Computed values

| crystal | case | theory | remark | result |
|---|---|---|---|---|
| Sn-substituted Pbcn HfO2 (3.12% of cation sites) containing uncompensated O-site vacancies on 3.12% of O sites | stress-free, Hf31SnO62 SQS supercell, one configuration | r2SCAN+rVV10 | - | Bader charge of Sn (average) 0.51 e; Bader charge of Hf (average) 2.72 e; Bader charge of O (average) -1.37 e |
| Sn-doped orthorhombic Pbcn HfO2 with 6.25% of cation sites doped | stress-free, Hf30Sn2O64 SQS supercell, one configuration | r2SCAN+rVV10 | - | Bader charge of Sn (average) 2.62 e; Bader charge of Hf (average) 2.74 e; Bader charge of O (average) -1.37 e |
| polar orthorhombic (Pca21) Hf0.5Zr0.5O2 with Sn on 6.25% of the cation sites | (001) film, -2% biaxial strain, one Hf15Zr15Sn2O64 SQS | r2SCAN+rVV10 | - | Bader charge of Sn (average) 2.62 e; Bader charge of Hf (average) 2.73 e; Bader charge of Zr (average) 2.69 e; Bader charge of O (average) -1.35 e |
| polar orthorhombic (Pca21) Hf0.5Zr0.5O2 with Sn on 18.8% of the cation sites | stress-free, Hf13Zr13Sn6O64 SQS supercell, one configuration | r2SCAN+rVV10 | - | Bader charge of Sn (average) 2.60 e; Bader charge of Hf (average) 2.73 e; Bader charge of Zr (average) 2.69 e; Bader charge of O (average) -1.35 e |
| tin-doped tetragonal-phase HfO2 (P42/nmc), doping level 6.25% of cation sites | coherent with the (111) plane of the polar phase at -2% biaxial strain, in its own most stable orientation, one SQS supercell (Hf30Sn2O64) | r2SCAN+rVV10 | the tetragonal cell is distorted, and is tetragonal only on average | Bader charge of Sn (average) 2.58 e; Bader charge of Hf (average) 2.73 e; Bader charge of O (average) -1.36 e |